{"formula": "ordered MgSe0.4Te0.6", "sg": "C2/m", "case": "neutral magnesium vacancy (site 3 of 3), 40 atoms per supercell, pure elements as reference", "xc": "r2SCAN", "defect formation enthalpy ΔHf [eV]": 3.55}
{"formula": "CuRuWTi", "sg": "P4mm", "xc": "AM05", "D(E) averaged from about 0.2 eV below to about 0.2 eV above EF [states/eV per atom]": 0.691, "average Fermi velocity [10⁵ m/s]": 3.299}
{"formula": "Al3NiRu", "sg": "I4mm", "case": "neutral aluminum vacancy (next to 2 Al, 4 Ni and 4 Ru), 25 atoms per supercell, pure elements as reference", "xc": "PBE", "defect formation enthalpy ΔHf [eV]": 2.99}
{"formula": "Ag", "case": "(001) film, about 8 Å thick, with Co for the outermost Ag", "xc": "PBEsol", "average distance from each atom to its closest neighbor [Å]": 2.631, "thickness between the outermost atoms [Å]": 5.408, "nearest-neighbor distance between a substituted site and the rest of the film [Å]": 2.631}